Calculated properties

(1 1 0)-oriented cubic NaBa2O6I surface [No. 225], 8.8 Å film by PBEsol+D3 (remark: doubtful: it includes the strain energy of another functional's geometry) => surface energy γ 1.11 J/m²
(1 0 0)-oriented orthorhombic Ir2Si surface [No. 62], 7.9 Å film by HSEsol (remark: doubtful: it includes the strain energy of another functional's geometry) => surface energy γ 2.96 J/m²
monoclinic FeAsO4 [P21/c], (010) surface, 12.2 Å film by r2SCAN+rVV10 (remark: not the ground state; doubtful: it includes the strain energy of another functional's geometry) => surface energy γ 0.88 J/m²
LuFe2Si2 [I4/mmm], (100) surface, 7.7 Å film by HSE (remark: doubtful: it includes the strain energy of another functional's geometry) => surface energy γ 0.95 J/m²
(1 0 0)-oriented tetragonal Ta4N5 surface [No. 87], 10.2 Å film by GGA-PBEsol => surface energy γ 2.30 J/m²
(1 0 0)-oriented tetragonal HfRhNiZn surface [No. 119], 8.1 Å film by HSE (remark: doubtful: it includes the strain energy of another functional's geometry) => surface energy γ 2.02 J/m²
(11-20)-oriented trigonal tricalcium dinitride surface [No. 164], 11.5 Å film by PET-MAD-S 1.6 (machine-learned potential) => surface energy γ 1.16 J/m²
(11-20)-oriented rhombohedral Ca4Ag2ZnGa surface [No. 166], 12.8 Å film by HSEsol (remark: doubtful: it includes the strain energy of another functional's geometry) => surface energy γ 0.73 J/m²